According to GFN1-xTB (tight binding), Co3Ni2Si10 in Immm has a lowest optical phonon at the zone centre (negative if imaginary) of -50.62 cm⁻¹.
According to MACE-MPA-0 (machine-learned potential), IrCuAl in Pmmm has a formation energy of 0.16 eV per atom.